Formula & Case & Theory & Remark & Result \\
\hline
P substituting for Co at the coincidence interface of Si-terminated CoSi2(111) with Ti(0001) & one solute atom per 0.86 nm², matched at 7:12 surface cells, rotated by 10.9°, Ti strained by -2.2% and -2.2% & RPBE & not checked against measurements; an idealized interface, with no sites tried inside the Ti; the partner has distorted; the interface was relaxed in a higher electronic state & segregation energy from a substitutional site in bulk CoSi2 (negative if bound) (most stable site) -0.18 eV \\
As substituting for Si at the coincidence interface of Si-terminated CoSi2(111) with Ru(0001) & substituting on the most compressed Si site, one solute atom per 0.86 nm², matched at 7:13 surface cells, rotated by 5.2°, Ru strained by 2% and 2% & DFT-r2SCAN & not checked against measurements; an idealized interface, with no sites tried inside the Ru & segregation energy from a substitutional site in bulk CoSi2 (negative if bound) 0.16 eV \\
S substituting for Si at the coincidence interface of Si-terminated CoSi2(111) with β-Si3N4(0001) & substituting for Si 0.7 Å from the interface plane, one solute atom per 0.49 nm², matched at 4:1 surface cells, rotated by 0°, Si3N4 strained by -1.2% and -1.2% & DFT-r2SCAN & not checked against measurements; an idealized interface, with no sites tried inside the Si3N4 & segregation energy from a substitutional site in bulk CoSi2 (negative if bound) 0.84 eV \\
C substituting for Si at the Σ9 (221)[1-10] symmetric tilt grain boundary in fluorite CoSi2 & one solute atom per 1.27 nm² & DFT-r2SCAN & not checked against measurements & segregation energy from a substitutional site in bulk CoSi2 (negative if bound) (most stable site) -1.24 eV \\
Cl on the Si site at the Si-terminated CoSi$_{2}$(111)/Si-terminated 3C-SiC(111) coincidence interface & one solute atom per 1.10 nm², matched at 9:13 surface cells, rotated by 13.9°, SiC strained by 1.5% and 1.5% & DFT-PBEsol & not checked against measurements; an idealized interface, with no sites tried inside the SiC & segregation energy from a substitutional site in bulk CoSi2 (negative if bound) (most stable site) -1.42 eV \\
Co substituting for Si at the coincidence interface of Si-terminated CoSi2(111) with two sheets of graphene & one antisite atom per 1.10 nm², matched at 3:7 surface cells, rotated by 10.9°, graphene strained by 0.1% and 0.1% & RPBE+D4 & not checked against measurements; an idealized interface, with no sites tried inside the graphene; the antisite atom relaxes over 1 Å off that site & segregation energy from a substitutional site in bulk CoSi2 (negative if bound) (most stable site) -1.42 eV \\
Cl substituting for Co at the coincidence interface of Si-terminated CoSi2(111) with N-terminated WC-type TaN(0001) & one solute atom per 0.86 nm², matched at 7:12 surface cells, rotated by 10.9°, TaN strained by -2.2% and -2.2% & DFT-PBEsol & not checked against measurements; an idealized interface, with no sites tried inside the TaN; a lower structure may exist; the clean interface may be only metastable & segregation energy from a substitutional site in bulk CoSi2 (negative if bound) (most stable site) -1.58 eV \\
Cl substituting for Si at the coincidence interface of Si-terminated CoSi2(111) with N-terminated wurtzite AlN(000-1) & substituting on the most open Si site, one solute atom per 1.10 nm², matched at 9:13 surface cells, rotated by 13.9°, AlN strained by 0.7% and 0.7% & DFT-r2SCAN & not checked against measurements; an idealized interface, with no sites tried inside the AlN; may not be fully relaxed & segregation energy from a substitutional site in bulk CoSi2 (negative if bound) -1.32 eV \\